Calculated properties

compound	space group	theory	result
Ga10AlSbP12	P1	GFN1-xTB (tight binding)	bulk modulus K 63 GPa
SrCd3F8	Pm-3m	PBEsol	Voigt–Reuss–Hill shear modulus 29.52 GPa; VRH Young's modulus 80.57 GPa; highest zone-center phonon frequency of the computed cell 388.6 cm⁻¹; E_mix (ref. CdF₂ and SrF₂, both Fm3̄m) 17.30 meV per atom; Poisson's ratio from the Hill-averaged bulk and shear moduli 0.364; longitudinal acoustic velocity (polycrystalline average) 4.891 km s⁻¹